Compound, Method, Result
HO–Si–CH2–Si(O)(O)–F surface dimer under +1.5% strain, PBE, strain and crowding energy E_strain+crowding 0.32 eV per dimer; ionisation potential 4.46 eV
Si(NH)–O–Si dimer terminated by F on the left and CN on the right, PBE, strain and crowding energy E_strain+crowding 0.95 eV per dimer; ionisation potential 7.21 eV
silicon dimer terminated by NC– (left) and –H (right) at a strain of +1.5%, PBE, strain and crowding energy E_strain+crowding 0.10 eV per dimer; ionisation potential 6.86 eV
Si(O)(O)–O–Si dimer capped with H (left) and CH3 (right) at a strain of −2%, PBE, strain and crowding energy E_strain+crowding 0.77 eV per dimer